Task: estimate the r2SCAN meta-GGA result for monoclinic Rb4Ta3SbO12 (space group Pm).
Answer: formation energy ΔEcp relative to the most competing phases 40 meV atom⁻¹

Q: What does r2SCAN meta-GGA give for tetragonal Na2Li2Au (space group P4/nmm)?
A: The total magnetic moment per atom is 0.0 μ_B/atom.